PET-OMAD-S (machine-learned potential) predicts that BaSrN2Cl in P-1 has a bulk modulus K of 42 GPa.
r2SCAN gives TaNb5Ir2 in I4/mmm, #139 a bulk modulus K of 224 GPa.
PBEsol predicts that PbBi2HfO6 in R3, #146 has a bulk modulus K of 84 GPa.
PBEsol gives LaTiC in Pmmn, #59 a bulk modulus K of 53 GPa.
PBEsol predicts that TiPdS2 in P-6m2 has a bulk modulus K of 103 GPa.
PBEsol gives Hf2GaP in Cmcm a bulk modulus K of 141 GPa.
PBEsol gives Rb2CsNbO4 in I-42m, #121 a bulk modulus K of 28 GPa.
HSE06 gives Lu3As2S in P-3m1, #164 a bulk modulus K of 88 GPa.
PET-OMat-S+D3(BJ) (machine-learned potential) gives MgCd5Se4Te2 in P31m, #157 a bulk modulus K of 46 GPa.
PBEsol gives HfRu2Si in Fm-3m, #225 a bulk modulus K of 251 GPa.
rVV10 gives PdPtSn2S8 in P-1 (remark: doubtful: it relaxed to a cell whose proportions differ from the given one's by over 8%) a bulk modulus K of 46 GPa.
PBEsol gives NaRa2O6I in Fm-3m, #225 a bulk modulus K of 81 GPa.